{"compound": "Cd2Hg2Te5Zn", "space_group": "Imm2", "method": "DFT (LDA)", "E_f [eV/atom]": -0.20}
{"compound": "AsInO4", "space_group": "P3121", "method": "SevenNet-0+D3(BJ) (machine-learned potential)", "E_f [eV/atom]": -1.39, "measured": "AsInO4 (phase not stated): formation enthalpy = -233.8 kcal/mol, or -1.69 eV/atom (298 K)"}
{"compound": "CHf7N6", "space_group": "R-3m", "method": "DFT-r2SCAN", "E_f [eV/atom]": -1.89}
{"compound": "Co3La7", "space_group": "P63mc", "method": "MACE-MPA-0 (machine-learned potential)", "E_f [eV/atom]": -0.13}
{"compound": "Al2B4N5P", "space_group": "Cm", "method": "DFT (LDA)", "E_f [eV/atom]": -0.88}
{"compound": "Mo2SSe3", "space_group": "P3m1", "method": "DFT-PBE", "remark": "doubtful: it includes the strain energy of another functional's geometry", "E_f [eV/atom]": -0.71}
{"compound": "K4Se4Ti", "space_group": "P-43m", "method": "DFT-PBEsol", "E_f [eV/atom]": -1.16}
{"compound": "Li2NbO6V", "space_group": "R-3", "method": "DFT-PBEsol", "E_f [eV/atom]": -2.39}
{"compound": "O7Si2SnZn", "space_group": "C2", "method": "DFT-PBE", "E_f [eV/atom]": -2.17}
{"compound": "HfO8Zr3", "space_group": "C2/c", "method": "DFT-PBEsol", "E_f [eV/atom]": -3.57}
{"compound": "CdCl4Hg", "space_group": "C2/m", "method": "PBE+D3(BJ)", "E_f [eV/atom]": -0.95}
{"compound": "MgCdW2O8", "space_group": "P2", "method": "revTPSS", "remark": "doubtful: it includes the strain energy of another functional's geometry", "E_f [eV/atom]": -2.05}
{"compound": "Al2Ni2TiW", "space_group": "Imm2", "method": "RPBE", "remark": "doubtful: it includes the strain energy of another functional's geometry", "E_f [eV/atom]": -0.36}
{"compound": "kagome FeGe", "system": "spins ferromagnetic", "method": "DFT-r2SCAN", "remark": "doubtful: it includes the strain energy of another functional's geometry", "E_f [eV/atom]": 0.01}
{"compound": "InO4V", "space_group": "Cmmm", "method": "DFT-PBEsol", "E_f [eV/atom]": -1.93}
{"compound": "Sr2CaF6", "space_group": "Immm", "method": "DFT-PBEsol", "E_f [eV/atom]": -3.95}
{"compound": "guyanaite (CrHO2)", "space_group": "Pmn21", "method": "DFT (LDA)", "remark": "not the ground state", "E_f [eV/atom]": -1.88, "measured": "Cr2O3(H2O) (phase not stated): formation enthalpy = -358 kcal/mol (298 K)"}
{"compound": "Fe2Co3Ni3", "space_group": "Pmmm", "method": "DFT-PBEsol", "E_f [eV/atom]": -0.04}
{"compound": "BaMgSeTe", "space_group": "R3m", "method": "DFT-PBE", "E_f [eV/atom]": -1.37}
{"compound": "ilmenite-type LiO3Ta", "method": "DFT-PBE", "E_f [eV/atom]": -2.69, "measured": "LiO3Ta (hexagonal, R3c): formation enthalpy = -1419.2 kJ/mol (298 K)"}
{"compound": "InMn3O6", "space_group": "R3", "method": "DFT (LDA)", "remark": "not the ground state; doubtful: it includes the strain energy of another functional's geometry", "E_f [eV/atom]": -1.86}
{"compound": "AgBrClIn", "space_group": "Amm2", "method": "rev-vdW-DF2", "E_f [eV/atom]": -0.67}
{"compound": "CdO3Si", "space_group": "Imm2", "method": "SevenNet-0 (machine-learned potential)", "E_f [eV/atom]": -1.89, "measured": "CdO3Si (monoclinic, P21/c): formation enthalpy = -1189 kJ/mol (298 K)"}
{"compound": "F3LiMn", "space_group": "P6322", "method": "PBE+U", "E_f [eV/atom]": -3.04}